Calculated properties

Compound	Space group	Method	Direct absorption at 589 nm [per μm]
Ca2PtN2	I4/mmm	r2SCAN shifted to the HSE06 gap	34
Na2HgGaF8	Cmmm	r2SCAN shifted to the HSE06 gap	0.017
RbKPtP2	Cmcm	r2SCAN+rVV10 shifted to the HSE06 gap	18
rubidium gold telluride RbAuTe	Pmma	r2SCAN+rVV10 shifted to the HSE06 gap	6.7
SrMn3(PO4)3	Imma	r2SCAN+U shifted to the HSE06 gap	9.2
potassium protactinium vanadium oxide K2PaV2O7	C2/m	r2SCAN+U shifted to the HSE06 gap	14
gold chloride Au2Cl3	Fdd2	r2SCAN+rVV10 shifted to the HSE06 gap	23
sodium thorium plutonium nitride Na2ThPuN4	P2/m	r2SCAN shifted to the HSE06 gap	20
IrSe2F	C2/m	r2SCAN shifted to the HSE06 gap	13
barium protactinium iridium oxide Ba4PaIr3O12	R-3m	r2SCAN shifted to the HSE06 gap	4.2
potassium sodium silver phosphide KNaAgP	P21/m	r2SCAN+rVV10 shifted to the HSE06 gap	13
sodium thallium osmium bromide Na2TlOsBr8	P2/m	r2SCAN+rVV10 shifted to the HSE06 gap	28
lithium titanium vanadium oxide Li2TiVO4	P2/m	r2SCAN+U shifted to the HSE06 gap	44
barium strontium molybdenum oxide Ba3Sr5Mo8O24	P222	r2SCAN+U shifted to the HSE06 gap	24
barium zirconium sulfide BaZrS3	Cc	r2SCAN+rVV10 shifted to the HSE06 gap	20
C4N5S3	P-1	r2SCAN+rVV10 shifted to the HSE06 gap	28
magnesium niobium oxide MgNb3O8	Cm	r2SCAN shifted to the HSE06 gap	17
GaGeCl	Cmcm	r2SCAN+rVV10 shifted to the HSE06 gap	6.9
copper magnesium bromide CuMgBr4	C2/m	r2SCAN+rVV10 shifted to the HSE06 gap	9.0
bismuth chloride BiCl	C2/m	r2SCAN+rVV10 shifted to the HSE06 gap	10
V4Si4O13	P-1	r2SCAN+U shifted to the HSE06 gap	4.7
K2EuF6	Immm	r2SCAN shifted to the HSE06 gap	13
potassium palladium protactinium selenide KPdPaSe3	Cmcm	r2SCAN+rVV10 shifted to the HSE06 gap	12
potassium copper uranium telluride KCuUTe3	Cmcm	r2SCAN+rVV10 shifted to the HSE06 gap	6.8